Crystal, Symmetry, System, Functional, Remark, Result
zinc-blende SiGe, -, "H–vacancy complex (H_i–V_Si), an ordered alloy, charge 0, spin 1/2, about Cs symmetry, nucleus: Ge with 3 Si at 2.40 to 2.50 Å and 1 H at 2.75 Å, 3.71 Å from the atom with the most spin, mean of 2 alike", HSE06, -, net spin within the atom's Voronoi cell 0.031 electrons; site-projected net spin of s character (PAW sphere) 0.006 electrons; p-orbital spin population in the atom's PAW sphere 0.011 electrons; d contribution to the site's PAW-sphere spin magnetisation 0.002 electrons
3C-SiC, "F-43m, #216", "interstitial N atom, 3C polytype, charge 0, spin 1/2, about C2v symmetry, nucleus: Si with 1 N at 1.70 Å and 3 C at 1.85 to 1.90 Å, 2.52 Å from the atom with the most spin, mean of 2 alike", r2SCAN on HSE06 geometries, -, net spin within the atom's Voronoi cell 0.020 electrons
hexagonal La2O3, -, "oxygen–lanthanum divacancy (V_O–V_La), charge -2, spin 1/2, on the O site with 4 La at a mean 2.39 Å, about Cs symmetry, nucleus: La with 7 O at 2.37 to 2.73 Å, 6.17 Å from the atom with the most spin", r2SCAN on HSE06 geometries, -, net spin within the atom's Voronoi cell 0.017 electrons
β-Si3N4, P63/m, "interstitial O, charge +1, spin 1/2, about C1 symmetry, nucleus: Si with 1 O at 1.66 Å and 3 N at 1.68 to 1.70 Å, 2.73 Å from the atom with the most spin", r2SCAN on HSE06 geometries, -, net spin within the atom's Voronoi cell 0.013 electrons
monoclinic ZrO2, -, "Ti on the Zr site, charge -2, spin 1, about C1 symmetry, nucleus: Zr with 7 O at 1.98 to 2.32 Å, 3.93 Å from the atom with the most spin", PBEsol on HSE06 geometries, -, net spin within the atom's Voronoi cell 0.029 electrons
monoclinic HfO2, "P21/c, #14", "F–F complex (F_i–F_O), charge -1, spin 1/2, on the O site with 3 Hf at a mean 2.08 Å, about C1 symmetry, nucleus: Hf with 7 O at 2.04 to 2.21 Å, 4.06 Å from the atom with the most spin", DD-PBE0 on HSE06 geometries, -, net spin within the atom's Voronoi cell 0.019 electrons
diamond cubic Si, Fd-3m, "S on Si's site, charge +1, spin 1/2, about C3v symmetry, nucleus: Si with 4 Si at 2.36 Å, 5.87 Å from the atom with the most spin, mean of 9 alike", PBEsol on HSE06 geometries, -, net spin within the atom's Voronoi cell 0.006 electrons
α-Al2O3, R-3c, "C on O's site next to N on O's site, charge +1, spin 1, about C1 symmetry, nucleus: Al with 5 O at 1.86 to 1.99 Å and 1 C at 2.02 Å, 2.02 Å from the atom with the most spin", r2SCAN on HSE06 geometries, the ground state is unsure, net spin within the atom's Voronoi cell 0.073 electrons